[LDA] platinum (Pt), +1% [001] uniaxial strain: density of states within about 0.2 eV of the Fermi level = 1.726 states/eV per atom, mean Fermi velocity = 4.449 10⁵ m/s, energy relative to the unstrained cell = 0.786 meV/atom, uniaxial stress, positive in tension = 1.704 GPa
[HSE03+SOC] Ni2LuSi2 (I4/mmm), -2% [100] uniaxial strain: density of states within about 0.2 eV of the Fermi level = 0.458 states/eV per atom, energy relative to the unstrained cell = 3.338 meV/atom, uniaxial stress, positive in tension = -3.718 GPa
[r2SCAN] Ru3MoSi4 (R3): density of states within about 0.2 eV of the Fermi level = 0.587 states/eV per atom
[vdW-DF3-opt1] AgZn5 (P4/mmm): density of states within about 0.2 eV of the Fermi level = 0.312 states/eV per atom